DFT results

Formula & Space group & Case & Functional & Result \\
\hline
InGaSTe & Pmn21 & (100) surface, 6.1 Å film & HSE06@PBE & electron affinity 4.71 eV \\
beta-MoSi2 & P6222 & V substituting for Mo, 11.1% V & r2SCAN & length of lattice vector a 4.587 Å; lattice constant c 6.534 Å; ⟨d⟩ from the doped site to its 10 NNs 2.581 Å; lattice volume change on a per-atom basis -0.671 % \\
monoclinic Bi3SbSe2Te4(010) & Cm, No. 8 & 8.6 Å film & PBEsol & specific surface energy 0.42 J/m^2 \\
TiAu4 & I4/m & (001) surface, 4.0 Å film & PBEsol & N(E) within ~0.2 eV of EF 0.669 states/eV per atom \\
monoclinic Sb6Se2Te7 & C2/m, No. 12 & isolated sheet, 1 layer & PET-OMat-S+D3(BJ) (machine-learned potential) & cleavage energy 0.39 J/m^2 \\
orthorhombic cadmium zinc oxide (CdZnO2) & Cmmm, No. 65 & - & LDA & formation energy per atom -1.46 eV/atom \\
HfSeTe & P3m1 & sheet, 1 layer & PBE+D3(BJ) & cleavage energy 0.46 J/m^2 \\
monoclinic W2MoGeSi5(010) & Cm, No. 8 & 4.6 Å film & PBE & N(E) within ~0.2 eV of EF 0.592 states/eV per atom \\
tetragonal tin silicide (SnSi) & I-4m2, No. 119 & (100) surface plane, 16.1 Å film & PBE & work function φ 4.14 eV \\
rhombohedral indium gallium aluminum arsenide (In2GaAl2As5) & R3m, No. 160 & - & PBEsol & Hill shear modulus 33.67 GPa; Hill-averaged Young's modulus 85.94 GPa; single-crystal elastic constant C11 114.2 GPa; single-crystal elastic constant C12 40.67 GPa; single-crystal elastic constant C13 34.97 GPa \\
monoclinic tungsten molybdenum silicide (WMoSi4) & C2/m, No. 12 & (100) surface plane, 11.7 Å film & revPBE & N(E) within ~0.2 eV of EF 0.378 states/eV per atom \\
Ga5P2As3 & Imm2 & - & r2SCAN & conduction-band effective mass 0.08 m_0 \\